Crystal; Symmetry; experiment; Theory; Calculated band-gap energy [eV]
ScCuO2; C2/m; ScCuO2 (phase not stated): optical gap = 3.3 eV; hybrid DFT (HSE06); 3.60